DFT results

## RbNaMgSe₂ (I4̄m2), lattice parameters set to RbNaCdSe₂ values
DFT-HSE06 results
calculated bandgap: 2.9 eV

## TaRh2Cu (P4/mmm)
DFT (LDA) results
calculated bandgap: 0.0 eV

## InGa5Se5S (Cm), at 1 GPa
r2SCAN+D4 results
calculated bandgap: 1.4 eV

## CuTl₂PS₂ (I4̄m2)
DFT-HSE06 results
calculated bandgap: 0.0 eV

## NbRu₃Si₂ (P4/mmm)
DFT-PBEsol results
calculated bandgap: 0.0 eV

## tantalum nitride (P6̄2m), biaxially strained by +1.6% in the (0001) plane
HISS+SOC results
calculated bandgap: 0.0 eV
measured: unstrained TaN (ε, hexagonal, P-62m): band gap 0 eV (a metal, no gap)

## SrCaPbSnO₆ (Pc)
DFT-HSE06 results
calculated bandgap: 2.6 eV

## Al₄N₃As (P3m1), pressure: 3 GPa
TM results
calculated bandgap: 0.0 eV

## 2H-WSe2 (P63/mmc)
HSE06+D3(BJ) results
calculated bandgap: 1.5 eV
measured: band gap 1.2 eV (2H, bulk, indirect)

## Lu₂C₃N₆ (R3̄c)
DFT-HSE06 results
calculated bandgap: 5.4 eV

## InHCl (Immm), lattice parameters set to InHBr values
DFT-HSE06 results
calculated bandgap: 2.7 eV

## AgTi4 (I4/mmm), on the lattice of AgAl4
vdW-DF3-opt1 results
calculated bandgap: 0.0 eV

## Al₂B₆N₅P₃ (P3m1), biaxially strained by -3% in the (0001) plane
DFT-PBEsol results
calculated bandgap: 0.0 eV

## YGa₃Al₂ (P3̄m1)
DFT-HSE06 results
calculated bandgap: 0.0 eV

## Rb2TeBr4I2 (C2/m)
HSEsol results
calculated bandgap: 2.2 eV

## BeCd2O3 (Imm2), on the lattice of BeZn2O3
PBE0 results
calculated bandgap: 3.0 eV